Computed values

According to HSE06 on r2SCAN+rVV10 geometries, layered hexagonal (held flat) AlN with Cr on 25% of the cation sites (stress-free, one quasi-random Al36Cr12N48 cell) (remark: not checked against measurements; a structure has almost no gap, so the k-mesh may be too coarse; an electronic state is unsure) has a total energy difference with respect to the wurtzite phase of 31.5 meV per formula unit.
According to r2SCAN+rVV10, rock salt Al0.75Sc0.25N with Mg on 6.25% of the cation sites and compensating vacancies on 2.08% of the N sites (stress-free, one quasi-random Al33Sc12Mg3N47 cell) (remark: this method missed its lab check) has a total energy difference with respect to the wurtzite phase of 106.1 meV per formula unit.
According to DFT (PBEsol), Al<sub>0.75</sub>Sc<sub>0.25</sub>N in the flat-layer P6_3/mmc-type hexagonal structure (planarity imposed), 4.17% of cation sites occupied by Lu (no applied stress, one SQS realization with cell contents Al<sub>34</sub>Sc<sub>12</sub>Lu<sub>2</sub>N<sub>48</sub>) (remark: not checked against measurements) has a total energy difference with respect to the wurtzite phase of 80.4 meV per formula unit.
According to DFT-LDA, Ca/Hf co-doped zinc-blende Al<sub>0.75</sub>Sc<sub>0.25</sub>N (2.08% Ca and 2.08% Hf, as fractions of cation sites) (no applied stress, one SQS realization with cell contents Al<sub>34</sub>Sc<sub>12</sub>HfCaN<sub>48</sub>) (remark: not checked against measurements) has a total energy difference with respect to the wurtzite phase of 111.6 meV per formula unit.
At the r2SCAN meta-GGA level, rock-salt GaN doped with 4.17 at.% Yb (cation basis) (no applied stress, one SQS realization with cell contents Ga<sub>46</sub>Yb<sub>2</sub>N<sub>48</sub>) (remark: the same calculation in r2SCAN+rVV10 missed its lab check) shows a total energy difference with respect to the wurtzite phase of 873.6 meV per formula unit.
At the r2SCAN meta-GGA level, rock-salt Ga<sub>0.75</sub>Sc<sub>0.25</sub>N doped with 12.5 at.% Gd (cation basis) (no applied stress, one SQS realization with cell contents Ga<sub>30</sub>Sc<sub>12</sub>Gd<sub>6</sub>N<sub>48</sub>) (remark: the same calculation in r2SCAN+rVV10 missed its lab check) shows a total energy difference with respect to the wurtzite phase of 415.6 meV per formula unit.
At the HSE06 on r2SCAN+rVV10 geometries level, Zn/Hf co-doped zinc-blende AlN (4.17% Zn and 4.17% Hf, as fractions of cation sites) (no applied stress, one SQS realization with cell contents Al<sub>44</sub>Zn<sub>2</sub>Hf<sub>2</sub>N<sub>48</sub>) (remark: not checked against measurements) shows a total energy difference with respect to the wurtzite phase of 65.1 meV per formula unit.
According to DFT (PBEsol), yttrium-doped zinc blende Zn<sub>0.67</sub>Mg<sub>0.33</sub>O, 4.17% of cation sites, with vacancy compensation on 2.08% of cation sites (no applied stress, one SQS realization with cell contents Zn<sub>29</sub>Mg<sub>16</sub>Y<sub>2</sub>O<sub>48</sub>) (remark: not checked against measurements) has a total energy difference with respect to the wurtzite phase of 40.1 meV per formula unit.
According to HSE06 on r2SCAN+rVV10 geometries, titanium-doped zinc blende Al<sub>0.75</sub>Sc<sub>0.25</sub>N, 18.8% of cation sites, with vacancy compensation on 6.25% of cation sites (no applied stress, one SQS realization with cell contents Al<sub>24</sub>Sc<sub>12</sub>Ti<sub>9</sub>N<sub>48</sub>) (remark: not checked against measurements) has a total energy difference with respect to the wurtzite phase of 124.1 meV per formula unit.
At the r2SCAN meta-GGA level, Mg-V co-doped h-BN-like AlN (4.17% Mg, 2.08% V of cation sites), constrained to be planar (no applied stress, one SQS realization with cell contents Al<sub>45</sub>Mg<sub>2</sub>VN<sub>48</sub>) (remark: not checked against measurements) shows a total energy difference with respect to the wurtzite phase of 195.3 meV per formula unit.
At the r2SCAN meta-GGA level, rock salt Al0.67Sc0.33N with Ti on 18.8% of the cation sites and compensating vacancies on 6.25% of the cation sites (stress-free, one quasi-random Al20Sc16Ti9N48 cell) (remark: the same calculation in r2SCAN+rVV10 missed its lab check) shows a total energy difference with respect to the wurtzite phase of -13.2 meV per formula unit.
According to r2SCAN meta-GGA, AlN in the flat-layer P6_3/mmc-type hexagonal structure (planarity imposed), cation sites 18.8% occupied by Si and 6.25% vacant for charge neutrality (no applied stress, one SQS realization with cell contents Al<sub>36</sub>Si<sub>9</sub>N<sub>48</sub>) (remark: not checked against measurements) has a total energy difference with respect to the wurtzite phase of 241.5 meV per formula unit.
According to DFT (PBEsol), Al<sub>0.83</sub>Sc<sub>0.17</sub>N in the flat-layer P6_3/mmc-type hexagonal structure (planarity imposed), 8.33% of cation sites occupied by Y (no applied stress, one SQS realization with cell contents Al<sub>36</sub>Sc<sub>8</sub>Y<sub>4</sub>N<sub>48</sub>) (remark: not checked against measurements) has a total energy difference with respect to the wurtzite phase of 112.4 meV per formula unit.
At the r2SCAN meta-GGA level, zinc blende GaN (variable-cell relaxation to zero stress) (remark: not checked against measurements) shows a total energy difference with respect to the wurtzite phase of 14.0 meV per formula unit.
At the r2SCAN meta-GGA level, Sc-alloyed layered hexagonal AlN (buckling fixed at zero) with an overall Sc cation fraction of 25% and doped and undoped layers alternating along the c axis (σ = 0, Al<sub>36</sub>Sc<sub>12</sub>N<sub>48</sub> supercell) (remark: not checked against measurements) shows a total energy difference with respect to the wurtzite phase of 141.5 meV per formula unit.
According to DFT-LDA, GaN in the flat-layer P6_3/mmc-type hexagonal structure (planarity imposed), 8.33% of cation sites occupied by La (no applied stress, one SQS realization with cell contents Ga<sub>44</sub>La<sub>4</sub>N<sub>48</sub>) (remark: not checked against measurements) has a total energy difference with respect to the wurtzite phase of 424.6 meV per formula unit.